Calculated properties

Task: estimate the r2SCAN meta-GGA result for ClO2U (Cmcm).
Answer: total magnetic moment per atom 0.00 Bohr magnetons per atom

Q: What does r2SCAN+U give for double perovskite Gd2NiO6Ru?
A: The max. atomic moment is 6.86 μ_B, the magnetisation μ0M is 0.00 T and the energy gain of the FM state over the most stable alternative spin configuration is -17 meV per magnetic atom.

Task: estimate the r2SCAN+U result for O3Rb2V (Cmcm).
Answer: average volume per atom 20.1 Å^3/atom

Task: estimate the HSEsol result for Br8NbRb (I-4m2).
Answer: calculated band-gap energy 2.53 eV

Task: estimate the r2SCAN+U result for scheelite lutetium orthovanadate.
Answer: crystal density 7.09 g cm⁻³ and energy relative to competing phases 19 meV per atom
In the lab, LuVO4 (zircon type, I41/amd) shows a density of 6.23 g/cm³.

Task: estimate the r2SCAN meta-GGA result for FeKNaO5P (Pbcm).
Answer: total magnetic moment per atom 0.00 Bohr magnetons per atom

Task: estimate the r2SCAN+rVV10 result for ZrTi2Cl6 (P-31m).
Answer: average volume per atom 20.9 Å^3/atom

Q: What does r2SCAN meta-GGA give for LaLiO2 (P3m1)?
A: The total magnetic moment per atom is 0.00 Bohr magnetons per atom.

Task: estimate the r2SCAN meta-GGA result for Mg3Ni2Sb (Fd-3m).
Answer: crystal density 5.13 g cm⁻³, energy relative to competing phases 52 meV per atom, cohesive energy 3.08 eV per atom and N(EF) 0.27 per eV per atom

Q: What does r2SCAN meta-GGA give for Bi2ClEuO4 (P4/mmm)?
A: The formation energy is -2.02 eV per atom.

Task: estimate the r2SCAN meta-GGA result for TiAl (Pmma).
Answer: max. atomic moment 0.72 μ_B, magnetisation μ0M 0.00 T, magnitude of the spin polarization at the Fermi level 0.0 % and energy gain of the FM state over the most stable alternative spin configuration -24 meV per magnetic atom

Task: estimate the r2SCAN+rVV10 result for I5PoTa3 (P-1).
Answer: calculated band-gap energy 0.73 eV

Q: What does DFT (PBE) give for CaNi2Pt (R-3m)?
A: The crystal density is 9.12 g cm⁻³, the energy relative to competing phases is 45 meV per atom, the cohesive energy is 4.64 eV per atom and the N(EF) is 0.81 per eV per atom.

Q: What does r2SCAN meta-GGA give for As2Be5Si (I-4m2)?
A: The calculated band-gap energy is 0.00 eV.

Task: estimate the r2SCAN meta-GGA result for Os3SiTa2 (P63/mmc).
Answer: average volume per atom 15.2 Å^3/atom

Q: What does DFT (PBE) give for Au4Hf5Ni (P4/n)?
A: The crystal density is 15.16 g cm⁻³, the energy relative to competing phases is 50 meV per atom, the cohesive energy is 5.39 eV per atom and the N(EF) is 0.59 per eV per atom.